rhombohedral Ga2O3 [No. 160]
functional: DFT (PBE)
ρ: 5.833 g cm⁻³
average distance from each atom to its closest neighbor: 1.971 Å
a-axis length: 3.190 Å
unit-cell edge length c: 18.16 Å
mean first-shell distance ⟨R⟩ for the Ga site: 2.013 Å
measured: Ga2O3 (α, R-3c): density 6.44 g/cm³ (X-ray density)

GdNi5Pb [P63/mmc]
functional: PBE+U
largest atomic spin magnetic moment: 6.920 μ_B

CaHg2Sb2 [I4/mmm]
functional: WC
calculated band gap: 0.00 eV

cubic Ni [No. 225], -0.75% biaxial strain in the (001) plane
functional: MEAM (force field)
strain-induced change in total energy: 0.945 meV/atom
average in-plane stress (σxx + σyy)/2 (tensile > 0): -1.877 GPa

cubic TiRh [No. 221], on the lattice of MnRh
functional: MACE-MPA-0 (machine-learned potential)
C11: 207.7 GPa
C12: 245.8 GPa
C44: 64.47 GPa

MoAl12 [Im-3], -3% uniaxial strain along [111]
functional: SevenNet-0 (machine-learned potential)
cell volume per atom: 16.7 Å3/atom

α-GaN
functional: HSEsol
calculated band gap: 2.92 eV
measured: band gap 3.4 eV (2H)

rhombohedral HfZrNi2Sn2 [No. 160], +1% uniaxial strain along [0001]
functional: DFT (PBE)
hole conductivity effective mass (directional harmonic mean): 0.591 m_0
strain-induced change in total energy: 1.143 meV/atom
stress along the uniaxial loading direction (positive for tension): 1.751 GPa